First-principles data

formula, case, functional, remark, impurity-induced excess boundary resistance (resistance × area) [fΩ m²], resistance–area product (RA) [fΩ m²], average reflection probability R [%], Landauer conductance per unit area [×10¹⁵ S/m²]
Ti_Al substitution at the Σ5 (310)[001] STGB in Cu3Au-type Al₃Sc, areal solute density 1.89 atoms/nm², LDA + Landauer transport, the same calculation in r2SCAN missed its lab check on pure metals' clean boundaries; what a magnetic solute adds depends strongly on the functional; the functionals differ on the solute's moment; may not be converged; its magnetic state is unsure, 0.090, 1.86, 51.9, 0.2788